Simulation summary

When Mo(NH3)P* dissociation to MoP* + NH3* on β-Mo2N(001) (Mo/N termination) is calculated with harmonic transition-state theory on optB88-vdW//rev-vdW-DF2 (remark: the same calculation in rev-vdW-DF2 missed its lab check on barriers; the program warned about an electronic state), the lg(k_rev/s⁻¹) at 300 °C, site-normalised, unit coverages is 7.0.

When the reaction Ir(MeCp)(chd)* + O* → Ir(cyclo[CH2CHCHCHCHCH])(MeCp)* + OH* on Ir(111) (chd: 1,3-cyclohexadiene) is calculated with harmonic transition-state theory on rev-vdW-DF2 (remark: this method missed its lab check on barriers; an adsorbate's ring lies on the surface, and has nearly left its metal), the lg(k_rev/s⁻¹) at 300 °C, site-normalised, unit coverages is -17.8.

We ran harmonic transition-state theory on optB88-vdW//rev-vdW-DF2 on RuCl2(CO)3(a) + AlH2(a) → RuCl(CO)3(a) + AlH2Cl(a) on a Ru(0001) surface (remark: the same calculation in rev-vdW-DF2 missed its lab check on barriers; a ligand is bound by another atom than usual; the barrier may be too low, as DFT didn't follow the whole path) and found that its lg(k_rev/s⁻¹) at 300 °C, site-normalised, unit coverages is 2.0.

We ran harmonic transition-state theory on RPBE//rev-vdW-DF2 on Si3H8* → SiH3SiH2* + SiH3* on PF3-precovered (2.6 nm⁻²) Ni/Si-terminated NiSi(111) (1.16 nm² cell) (remark: the layer rearranges into a higher form than its reference, and a lower one may exist; a lower path, on which other bonds change too, may exist) and found that its lg(k_rev/s⁻¹) at 300 °C, site-normalised, unit coverages is -9.9 and its common logarithm of the reaction probability per surface collision from the gas phase at 300 °C, layer blocking not included is -25.6.

When the bond-breaking step Mo(CO)6* → Mo(CO)5* + CO* on the Mo/Si-terminated (110) slab of tetragonal MoSi2 is calculated with harmonic transition-state theory on RPBE//rev-vdW-DF2 (remark: a pose with a barely broken bond is lower; DFT didn't follow the whole path; the saddle is mainly another motion than the bond's breaking), the lg(k_rev/s⁻¹) at 300 °C, site-normalised, unit coverages is -8.9.

When H transfer to the surface (AlH(CH3)2* → Al(CH3)2* + H*) on the Al-terminated Al3Ti(110) slab with a preadsorbed F layer of 15.0 atoms nm⁻² (1.4 nm² cell) is calculated with harmonic transition-state theory on r2SCAN+rVV10//rev-vdW-DF2 (remark: the same calculation in rev-vdW-DF2 missed its lab check on clean surfaces' barriers; the surface itself rearranges; the layer has a lower arrangement that the search missed; the saddle has no imaginary mode on a rigid slab; may include a further rebuilding of the surface), the lg(k_rev/s⁻¹) at 300 °C, site-normalised, unit coverages is -2.9.

We ran harmonic transition-state theory on r2SCAN+rVV10//rev-vdW-DF2 on the reaction Rh(cyclo[CCH2CH2CHCHCH2CH2CH])(EtCp)* → Rh(EtCp)* + cyclo[CCH2CH2CHCHCH2CH2CH]* on Rh(100) (remark: the same calculation in rev-vdW-DF2 missed its lab check on barriers; a much lower path may exist; DFT didn't follow the whole path; the saddle is mainly another motion than the bond's breaking) and found that its lg(k_rev/s⁻¹) at 300 °C, site-normalised, unit coverages is -3.5.

We ran harmonic transition-state theory on RPBE//rev-vdW-DF2 on CH3CH2CH3* dissociation to CH3CH2CH2* + H* on the CoSi2(110) surface exposing both Co and Si and found that its lg(k_rev/s⁻¹) at 300 °C, site-normalised, unit coverages is 6.6 and its log10 of the reactive uptake coefficient per gas-surface collision at T = 300 °C is -14.5.

We ran harmonic transition-state theory on r2SCAN+rVV10//rev-vdW-DF2 on the surface reaction Si3H8* → SiH3SiH2SiH2* + H* on the silicon-terminated (111) face of C54-phase TiSi2 at an initial N(CH3)2 coverage of 3.7 per nm² (1.36 nm² cell) (remark: the same calculation in rev-vdW-DF2 missed its lab check on clean surfaces' barriers; the layer rearranges into a higher form than its reference, and a lower one may exist; an adsorbed state may be short-lived; the surface itself rearranges) and found that its lg(k_rev/s⁻¹) at 300 °C, site-normalised, unit coverages is 2.6.

We ran harmonic transition-state theory on rev-vdW-DF2 on H transfer to the surface (Si3H8* → SiH3SiHSiH3* + H*) on the Si-terminated NbSi2(10-12) slab with a preadsorbed Cl layer of 9.1 atoms nm⁻² (1.53 nm² cell) (remark: this method missed its lab check on clean surfaces' barriers; the surface itself rearranges; the layer rearranges into a lower form than its reference; the layer rearranges into a higher form than its reference, and a lower one may exist; the layer has a lower arrangement that the search missed; the barrier may be too high, as the path starts above the reactants' lowest state; the search may have missed a lower arrangement of the layer; may include a further rebuilding of the surface) and found that its lg(k_rev/s⁻¹) at 300 °C, site-normalised, unit coverages is -4.0.

We ran harmonic transition-state theory on rev-vdW-DF2 on H2O* dissociation to OH* + H* on CH2CHCH2/Mo(321) with 2.7 CH2CHCH2 species/nm² (1.11 nm² cell) (remark: this method missed its lab check on clean surfaces' barriers) and found that its lg(k_rev/s⁻¹) at 300 °C, site-normalised, unit coverages is -3.7.

We ran harmonic transition-state theory on RPBE//rev-vdW-DF2 on the reaction Al(acac)I2* → AlI2* + acac* on Al/Cu-terminated θ-CuAl2(101) (acac: acetylacetonate) (remark: the path may rise further; a lower minimum than the products' lies just after the saddle; only an estimate, as no saddle converged) and found that its lg(k_rev/s⁻¹) at 300 °C, site-normalised, unit coverages is 6.6.

When H transfer to the surface (SiHI2* → SiI2* + H*) on the Si-terminated Mo3Si(110) slab with a preadsorbed O layer of 5.9 atoms nm⁻² (1.35 nm² cell) is calculated with harmonic transition-state theory on r2SCAN+rVV10//rev-vdW-DF2 (remark: the same calculation in rev-vdW-DF2 missed its lab check on clean surfaces' barriers; the layer rearranges into a higher form than its reference, and a lower one may exist; an adsorbed state may be short-lived), the lg(k_rev/s⁻¹) at 300 °C, site-normalised, unit coverages is 10.1.

When the TaBr* → Ta* + Br* elementary step on the (10-12) facet of TaSi2 (Si termination, 3.9 Cl/nm² precoverage) (1.53 nm² cell) is calculated with harmonic transition-state theory on r2SCAN+rVV10//rev-vdW-DF2 (remark: the same calculation in rev-vdW-DF2 missed its lab check on clean surfaces' barriers; an adsorbed state may be short-lived; only an estimate, as no saddle converged), the lg(k_rev/s⁻¹) at 300 °C, site-normalised, unit coverages is 6.5.

We ran harmonic transition-state theory on r2SCAN+rVV10//rev-vdW-DF2 on the reaction Ni(Cp)* → Ni(cyclo[CCHCHCHCH])* + H* on Ni(111) (remark: the same calculation in rev-vdW-DF2 missed its lab check on barriers; an adsorbate's ring lies on the surface, and has nearly left its metal; the barrier may be too low, as DFT didn't follow the whole path) and found that its lg(k_rev/s⁻¹) at 300 °C, site-normalised, unit coverages is 7.3.

We ran harmonic transition-state theory on r2SCAN+rVV10//rev-vdW-DF2 on the reaction H2* → 2 H* on Al/Rh-terminated RhAl(110) precovered with 3.0 N(CH3)2 per nm² (1.01 nm² cell) (remark: the same calculation in rev-vdW-DF2 missed its lab check on clean surfaces' barriers) and found that its lg(k_rev/s⁻¹) at 300 °C, site-normalised, unit coverages is 5.8 and its common logarithm of the reaction probability per surface collision from the gas phase at 300 °C, layer blocking not included is 0.0.